DFT results

Task: estimate the LDA on r²SCAN+rVV10 geometries result for a substrate-free HfO$_{2}$ film with a thickness of 8 cation layers, cut parallel to the (110) plane of the polar Pca21 crystal (P ∥ c, 1 × (O → NH) per face, 36 Å² cell) (remark: not checked against measurements).
Answer: surface energy (mean of both faces, relative to the crystal and free NH3 and H2O at 0 K) 2.32 J/m2, energy relative to the bulk monoclinic (P21/c) phase and free NH3 and H2O at 0 K 708.4 meV per cation, energy of the crystal that it was cut from relative to the bulk monoclinic (P21/c) phase 48.6 meV per cation and energy change from the bare film (per O replaced by NH, taking up NH3 and giving off H2O, negative if favorable) 1.014 eV

Q: What does HSE06 on r²SCAN+rVV10 geometries give for a substrate-free Hf$_{0.5}$Zr$_{0.5}$O$_{2}$ film 6 cation layers thick, cut parallel to the (010) plane of the monoclinic P21/c crystal (layered Hf/Zr ordering, 2 adsorbed HCl per face, 27 Å² surface cell) (remark: not checked against measurements)?
A: The surface energy (mean of both faces, relative to the crystal and free HCl at 0 K) is -0.04 J/m2, the energy relative to the bulk monoclinic (P21/c) phase and free HCl at 0 K is -9.8 meV per cation and the energy change from the bare film (per HCl taken up, negative if favorable) is -1.152 eV.

Q: What does one-shot HSE06 on r²SCAN+rVV10 orbitals and geometries give for a substrate-free ZrO$_{2}$ film with a thickness of 8 cation layers, cut parallel to the (101) plane of the polar Pca21 crystal (polar along c, added F⁻/H⁺ ion pairs at 1 per 37 Å² cell, anion on the positive face and cation on the negative) (remark: not checked against measurements)?
A: The surface energy (mean of both faces, relative to the crystal and free HF at 0 K) is 1.04 J/m2, the energy relative to the bulk monoclinic (P21/c) phase and free HF at 0 K is 364.0 meV per cation, the energy of the crystal that it was cut from relative to the bulk monoclinic (P21/c) phase is 62.4 meV per cation and the energy change from the bare film (per pair of charges put on the faces, taking up HF, negative if favorable) is -3.413 eV.

Task: estimate the LDA on r²SCAN+rVV10 geometries result for an unsupported (100) thin film of I41/amd anatase TiO$_{2}$ with a thickness of 8 metal-atom layers (2×1 supercell, 4 HCl adsorbed on each surface per 72 Å² cell) (remark: not checked against measurements).
Answer: surface energy (mean of both faces, relative to the crystal and free HCl at 0 K) -0.32 J/m2 and energy change from the bare film (per HCl taken up, negative if favorable) -1.375 eV